Simulation summary

When galena (lead sulfide) (Fm-3m) is calculated with PET-OMat-S (machine-learned potential), the bulk modulus B is 49 GPa. Experiment gives it a bulk modulus of 52.8 GPa.
When a neutral selenium-on-sulfur antisite (site 1 of 3) in NbW3S6Se2 (P-6m2) (36-atom supercell) is calculated with HSE06, the DOS within ~0.4 eV of EF is 0.172 states/eV per atom.
We ran PBEsol on a neutral tellurium vacancy defect (site 5 of 5) in CdHg5SeTe5 (P1) (24-atom cell, chemical potentials of the pure elements) and found that its ΔEf is 1.34 eV.
When neutral interstitial rubidium in Rb3PoH (R-3m) (35-atom cell, chemical potentials of the pure elements) is calculated with HSE06 (remark: doubtful: it includes the strain energy of another functional's geometry), the ΔEf is 2.18 eV.